Computed values

1. CsKBi2O6 (Fm-3m): PBEsol density 7.285 g/cm³, mean distance to the nearest neighbour 2.315 Å, lattice constant a 8.552 Å, mean distance from Cs to its 12 nearest neighbours 3.023 Å, mean distance from K to its 12 nearest neighbours 3.023 Å
2. C1 Ta1 (F-43m), (110) face, t_film = 3.4 Å: rev-vdW-DF2 density of states within about 0.2 eV of the Fermi level 1.202 states/eV per atom
3. ZrGeSi4N8 (P1): PBE (remark: doubtful) hole mass (harmonic mean over directions) 1.545 m_e
4. Ga1 In1 P1 Sb1 (R3m), (11-20) face, t_film = 6.4 Å: PBE calculated band gap 0.2 eV
5. layered hexagonal AlN, (0001) face, t_film = 8.4 Å: PBE ionization energy 5.4 eV; vs experimental value: AlN (P63mc): ionisation energy 9.5 eV (air-exposed epitaxial film, unchanged after sputter and anneal, synchrotron ARUPS)
6. S1 Sb2 Se1 Te1 (P2/m), Hg_Sb (next to 2 S, 1 Se and 3 Te), 6.25% Hg-doped: PBE+D3(BJ) lattice constant a 7.042 Å, lattice constant b 4.050 Å, lattice constant c 9.746 Å, mean distance from the doped site to its 6 nearest neighbours 3.116 Å, change in volume per atom -0.383 %
7. Hf1 O4 Si1 (F-43m): HSE06@PBE calculated smallest direct gap 6.398 eV
8. CsCl-type RuSi, (110) face, t_film = 4.1 Å: PBEsol density of states within about 0.2 eV of the Fermi level 0.788 states/eV per atom